{"formula": "MeCpRh(CHD)/O2/NH3 thermal ALD of Rh on Rh(111)", "case": "doses: 10 Pa for 2 s then 100 Pa for 10 s then 100 Pa for 10 s, with 5 s purges, chd: 1,3-cyclohexadiene", "xc": "a mean-field microkinetic model on rev-vdW-DF2 (worse than guessing on published processes)", "remark": "this model missed its lab check; depends on steps whose barriers are unknown; the model has no sink for the precursor's carbon, so any that stays limits growth; self-limited growth", "net number of Rh atoms deposited per unit area per cycle at 200 °C [atoms/nm²]": 3.3, "net number of Rh atoms deposited per unit area per cycle at 300 °C [atoms/nm²]": 2.5, "net number of Rh atoms deposited per unit area per cycle at 400 °C [atoms/nm²]": 1.7}